Calculations on S migration by the interstitial mechanism in Ti2N (P42/mnm) (at rest S takes a site of N and pushes that atom out, in the fastest direction, along [001]) with r2SCAN+rVV10 + harmonic transition-state theory on rescaled r2SCAN geometries and vibrations (remark: not checked against measurements; the lowest interstitial has a host atom off its site, which may take a high barrier to reach; in the undisturbed crystal it would dissolve less, bind to vacancies more strongly and perhaps move faster; one saddle of the network is mostly a move of host atoms, with an assumed prefactor; reaching this path from the most stable site may cost more) yield a log₁₀[D(100 °C)/(m² s⁻¹)] of -15.7, a log₁₀[D(400 °C)/(m² s⁻¹)] of -11.9, a log₁₀[D(800 °C)/(m² s⁻¹)] of -10.1, an apparent activation energy of the diffusion coefficient at 400 °C of 0.63 eV and a log10 of the diffusion pre-exponential factor D0 (m²/s) at 400 °C of -7.2.

With rev-vdW-DF2 with HSE06 band edges, we obtain for Al-site Pd in ordered In0.75Al0.25As (P-43m) (ordered structure, atoms exchanged with the bulk elements) (remark: not checked against measurements) a defect formation energy E^f for a mid-gap Fermi level of 2.23 eV and a preferred defect charge q with the electron chemical potential at mid-gap of 0.00 e.

With r2SCAN+rVV10, we obtain for the polar Pca2₁ phase of ZrO2 with 6.25 cat.% Na and compensating vacancies on 4.69% of O sites (stress-free, one Zr30Na2O61 SQS, monodomain, 1 = long axis, 3 = polarization direction with fluorite as the nonpolar reference) a frozen-ion piezoelectric constant e33 of 0.52 C/m2, an e33 − e33^(0), with e33^(0) the clamped-ion term of -1.32 C/m2 and a clamped-ion elastic constant C33 of 403 GPa.

Calculations on Si-site Cd in 4H-carborundum (P6_3mc) (4H polytype, charge +1, spin 3/2, on the hexagonal site of Si, about C3v symmetry, nucleus: Si with 4 C at 1.86 to 1.88 Å, 1.86 Å from the atom with the most spin, mean of 3 alike, the lower in isotropic coupling's size of 2 such) with r2SCAN on HSE06 geometries (remark: the isotropic part lacks core polarization) yield an A_iso(²⁹Si) of 6.52 MHz and a silicon-29 dipolar hyperfine coupling constant (A∥ − A_iso)/2 of -0.26 MHz.

Calculations on H at an interstitial site in amorphous Sn-Zn oxide (Sn:Zn = 1:2 at. ratio) (N = 154 atoms, sample 3) with HSE06 + transition-state theory with r2SCAN prefactors (remark: a learned potential made the glass; the activation energy is too high, to judge by measurements on In-Ga-Zn oxides) yield a log₁₀ Dq (cm² s⁻¹), q = +1, at 100 °C of -17.3, a log₁₀ Dq (cm² s⁻¹), q = +1, at 200 °C of -13.9, a log₁₀ Dq (cm² s⁻¹), q = +1, at 300 °C of -11.7 and a log₁₀ Dq (cm² s⁻¹), q = +1, at 400 °C of -10.2.

Calculations on the reactant complex of the gas-phase ligand exchange NbHCl4 + AlH3 → NbH2Cl3 + AlH2Cl (singlet) with ωB97X-D3(BJ) yield a d(Nb–Cl) for the bond broken by the reaction of 2.29 Å, a niobium-chlorine bond order from Mayer analysis for the bond that the reaction breaks of 1.18, a d(Al–H) for the bond broken by the reaction of 1.72 Å, an aluminum-hydrogen bond order from Mayer analysis for the bond that the reaction breaks of 0.41, a Nb-H bond distance (bond that forms during the reaction) of 1.88 Å and a Mayer bond order of the new Nb–H bond made by the reaction of 0.50.

Calculations on the complex formed by a vacant O site and Hf-site Sr in monoclinic hafnium dioxide (O site in a shell of 3 Hf, mean radius 2.08 Å, charge states 0 and -1 with net moments of 0 μB and 1 μB respectively) with DD-r2SCAN (remark: such values missed their lab check) yield a vertical PL energy, conduction band electron captured by the defect at q = 0 of 0.38 eV and an optical ionization energy (vertical) for electron detrapping from charge -1 of 3.16 eV.

Calculations on Al on La's site next to Hf on La's site in hexagonal La2O3 (P-3m1) (charge -1, atom: O with 1 Al at 1.77 Å, 1 Hf at 2.34 Å and 2 La at 2.48 to 2.49 Å, 1.8 Å from the defect) with PBEsol ΔSCF on r2SCAN geometries (remark: such values missed their lab check) yield an O 1s binding energy shift with respect to the corresponding site in the pristine bulk of 0.48 eV and an O 1s core-level shift with respect to the site-averaged pristine bulk value of 0.61 eV.